compound; space group; case; functional; remark; surface energy σ [J m⁻²]
tetrataenite (NiFe); -; (110)-oriented surface, 5.2 Å thin film; MEAM (force field); -; 2.09
NbW; Cmme; (010) surface, 9.1 Å film; PBE; doubtful: it includes the strain energy of another functional's geometry; 2.70
Ti2N2O (010); Cc; 5.1 Å thin film; PBEsol; -; 1.41
Ba2LaNbO6 (010); C2/m; 9.2 Å thin film; PW91; doubtful: it includes the strain energy of another functional's geometry; 1.04
GaAl4As5 (100); Imm2; 8.1 Å thin film; PET-OMat-S (machine-learned potential); -; 0.68
TaNb3Ru4 (010); Cmmm; 18.0 Å thin film; PET-MAD-S 1.6 (machine-learned potential); -; 2.99
Ta2Si; I4/mcm; (100) surface, 9.2 Å film; PET-OMat-S (machine-learned potential); -; 2.91
Ga2Al2Sb3As (11-20); R3m; 6.5 Å thin film; r²SCAN+D4; doubtful: it includes the strain energy of another functional's geometry; 0.71
orthorhombic MgSiN2; Pna21; (100) surface, 13.3 Å film; revPBE; doubtful: it includes the strain energy of another functional's geometry; 1.74
α-diplatinum silicide (100); -; 9.9 Å thin film; optB86b-vdW; -; 1.88
YAuGe (11-20); P63mc; 4.5 Å thin film; PET-OMAD-S (machine-learned potential); -; 1.34
Hg2P3Cl (001); C2/c; 7.5 Å thin film; PBEsol; -; 0.75